{"compound": "IrSi (iridium monosilicide)", "space_group": "Pnma, No. 62", "system": "Be_Ir, chemical potentials bounded by the elemental phases or spontaneous vacancy formation, competing compounds not considered", "method": "PBEsol on r2SCAN geometries", "remark": "not checked against measurements", "solution energy of Be under Ir-rich conditions, relative to bulk Be [eV]": 1.10, "solution energy of Be under Si-rich conditions, relative to bulk Be [eV]": -0.36}
{"compound": "ordered Hf0.5Zr0.5O2", "space_group": "Pc, No. 7", "system": "Ti_Hf-La_Hf associate, polar orthorhombic phase, Hf and Zr in alternate (001) planes, charge 0, spin 1/2, about C1 symmetry, nucleus: La with 8 O at 2.21 to 3.00 Å, part of the defect, 4.7 Å from the atom with the most spin", "method": "hybrid DFT (HSE06)", "remark": "hardly checked against measurements for such a metal; a lower, rearranged state exists; the isotropic part lacks core polarization", "¹³⁹La isotropic hyperfine coupling constant [MHz]": 22.5, "¹³⁹La dipolar hyperfine term A_dip (A∥ = A_iso + 2A_dip) [MHz]": 10.6}
{"compound": "rutile MgF2", "space_group": "P42/mnm", "system": "Se on F's site", "method": "DFT (r2SCAN)", "remark": "the spin is unsure", "number of unpaired electrons per defect of charge -1": 0.0, "μ_Se in the PAW sphere at defect charge state q = +4 [μ_B]": 0.50, "μ_Se in the PAW sphere at defect charge state q = +2 [μ_B]": 0.51, "μ_Se in the PAW sphere at defect charge state q = +1 [μ_B]": 1.04, "μ_Se in the PAW sphere at defect charge state q = 0 [μ_B]": 0.54}
{"compound": "a single Mn adatom at a B step (with a triangular microfacet) of Ru(0001)", "method": "transition-state theory on PBEsol", "remark": "the same calculation in r2SCAN+rVV10 missed its lab check on barriers; the search for paths was incomplete; a saddle lies slightly off the traced path", "terrace hopping rate per path at 25 °C [s⁻¹]": 8.7e+08, "terrace hopping rate per path at 100 °C [s⁻¹]": 4.3e+09, "terrace hopping rate per path at 250 °C [s⁻¹]": 2.7e+10, "terrace hopping rate per path at 400 °C [s⁻¹]": 7.4e+10}
{"compound": "Mo3Si", "space_group": "Pm-3n", "system": "Au migration by the vacancy mechanism, on Mo's site, paired with a vacancy of Mo", "method": "DFT (r2SCAN)", "remark": "this method missed its lab check; an upper bound", "extrinsic diffusion activation energy (fixed vacancy concentration) [eV]": 1.59}
{"compound": "zinc-blende CdS", "space_group": "F-43m", "system": "Se on S's site, with the pure elements as reservoirs", "method": "hybrid DFT (HSE06)", "remark": "not checked against measurements", "energy of defect formation with the Fermi level at the gap centre [eV]": 0.08, "stable charge state q at midgap EF [e]": 0.00, "E_f(q = 0, EF = E_VBM) [eV]": 0.08}
{"compound": "ordered AlSb0.125As0.875", "space_group": "F-43m, No. 216", "system": "Ta_i, ordered alloy", "method": "DFT (r2SCAN)", "remark": "the spin is unsure; a lower state may be missing", "number of unpaired electrons per defect of charge +2": 3, "number of unpaired electrons per defect of charge +1": 2, "number of unpaired electrons per defect of charge 0": 1, "μ_Ta in the PAW sphere at defect charge state q = +2 [μ_B]": 1.52, "μ_Ta in the PAW sphere at defect charge state q = +1 [μ_B]": 0.98, "μ_Ta in the PAW sphere at defect charge state q = 0 [μ_B]": 0.49}
{"compound": "wurtzite gallium nitride", "space_group": "P63mc, No. 186", "system": "Be_i, charge +2, C3v symmetry, local vibrational mode: the 3rd highest of 3, 2-fold degenerate, in a phonon gap", "method": "DFT (r2SCAN)", "mode KE fraction on one Ga (2.27 Å from defect Be)": 0.03}
{"compound": "ordered ZnSe0.25S0.75", "space_group": "P-43m, No. 215", "system": "Ru_Zn, ordered alloy", "method": "hybrid DFT (HSE06)", "emission FWHM at room temperature for hole capture in charge state -1 [eV]": 0.27}
{"compound": "zinc-blende ZnS", "space_group": "F-43m, No. 216", "system": "Sn_S", "method": "r2SCAN with HSE06 band edges", "remark": "the host's gap may be too narrow", "ε(−1/−2) − Ev [eV]": 3.05, "Ec − ε(−1/−2) [eV]": 0.33}
{"compound": "amorphous Ga-Zn oxide (Ga:Zn = 5:1)", "system": "Zn atom (neighbours O at 1.88, 1.95, 2.00 and 2.07 Å; nearest metal Ga at 2.98 Å; 2.33 Å from the defect) at interstitial H (charge +1; as a hydroxyl; nearest metals Ga at 2.3 Å, Zn at 2.3 Å, Ga at 2.6 Å, Ga at 2.7 Å and Ga at 2.8 Å)", "method": "LAK on r2SCAN geometries", "remark": "such values missed their lab check; a learned potential made the glass; includes a lasting rearrangement of the glass", "QCC C_Q for Zn-67 [MHz]": 25.8, "electric field gradient asymmetry parameter": 0.60}
{"compound": "clean InP(110) slab", "system": "surface P atom (bonded to 3 In, and to In of the adsorbate; 0.1 Å below the adsorbate-free surface's top heavy atom; one of 2 alike) beside the adsorbed product of the step InMe3 → InMe2* + Me*, adsorbed at an areal density of 0.68/nm²", "method": "r2SCAN ΔSCF on r2SCAN+rVV10 geometries", "remark": "its lab check passed, but had no case like this; the product may have lower forms", "P 2p3/2 core-level binding energy (CLBE, from the surface's pre-adsorption vacuum level, aligned to one measured peak) [eV]": 133.28, "P 2p3/2 BE shift from the substrate signal [eV]": -0.04, "initial-state P 2p3/2 chemical shift referenced to the substrate signal [eV]": -0.14, "P 2p3/2 core-level shift from the substrate line (final-state part only) [eV]": 0.10}
{"compound": "OH-terminated α-cristobalite SiO2(101) with 4.9 single Si-OH groups per nm²", "system": "band of the O-H stretch of weakly hydrogen-bonded OH bonded to Hf and Si (one mode per cell) at the reacting site after the step O-HfCl3* + MeOH → O-HfCl2(OMe)* + HCl (earlier: HfCl4 binds at O-H and loses Cl as HCl), 1.6 nm² per periodic cell", "method": "rev-vdW-DF2", "remark": "not checked against measurements; the product may have lower forms", "IR intensity per cell with the field normal to the surface [km/mol]": 2.2}
{"compound": "a shorted capacitor of polar (Pca21) Hf0.5Zr0.5O2 (111) between Pt(111) electrodes", "system": "6 cation planes thick, ordered alloy, fcc Pt strained to fit the film, abrupt single-domain model, polarization counted from cubic fluorite, polarized from bottom to top, with one O vacancy just above cation plane 4 from the bottom (by its place in the cubic fluorite), on a site that is fourfold in the bulk, one per 45 Å², neutral cell", "method": "RPBE on r2SCAN+rVV10 geometries", "remark": "not checked against measurements; an electrode reconstructed; includes a change in the film far from the defect", "uncorrected vacancy formation energy referenced to O2 at 0 K [eV]": 5.12}
{"compound": "the third transition state in the aqueous cleavage of the Si-N bond of Si(NHSiH3)(OH)2-NHSiH3 (a cluster model of silicon nitride) by water (helped by NH3)", "system": "3 further explicit waters, etchant at 1 mol/L, associative path; at this point: Si-N breaks", "method": "B3LYP-D4/C-PCM", "internuclear distance of the scissile Si–N bond to the leaving group [Å]": 2.372, "magnitude of the imaginary wavenumber [1/cm]": 112}
{"compound": "WSi2 (tungsten disilicide)", "space_group": "I4/mmm, No. 139", "system": "vacancy-assisted Bi migration, substitutional on the Si site, paired with a Si vacancy, chemical potentials limited by the elemental phases or spontaneous vacancy formation, competing compounds neglected", "method": "DFT (r2SCAN)", "remark": "this method missed its lab check; may not be converged with the cell's size; diffusion in real samples may be far faster", "diffusion activation energy at the equilibrium vacancy concentration under W-rich conditions [eV]": 1.40, "diffusion activation energy at the equilibrium vacancy concentration under Si-rich conditions [eV]": 1.87}